Simulation summary

orthorhombic beryllium silicon nitride (BeSiN2) in Pca21, No. 29; r²SCAN; total magnetic moment per atom: 0.00 Bohr magnetons per atom
rhombohedral La2SSb in R-3m, No. 166; r2SCAN+rVV10; total magnetic moment per atom: 0.00 Bohr magnetons per atom
monoclinic aluminum fluoride Al3F11 in P21/c, No. 14; r²SCAN; total magnetic moment per atom: 0.00 Bohr magnetons per atom
tetragonal Zr-Ga compound Zr3Ga2 in P4/mbm, No. 127; r²SCAN; total magnetic moment per atom: 0.00 Bohr magnetons per atom
Ge2O3(TeO3) in P31m; r²SCAN; total magnetic moment per atom: 0.00 Bohr magnetons per atom
Ga2ThI6 in P21/c; r2SCAN+rVV10; total magnetic moment per atom: 0.00 Bohr magnetons per atom
monoclinic strontium iron scandium oxide Sr2FeScO5 in P21/c, No. 14; r2SCAN+U; total magnetic moment per atom: 0.00 Bohr magnetons per atom
ThPd3 in Pm-3m; r²SCAN; total magnetic moment per atom: 0.00 Bohr magnetons per atom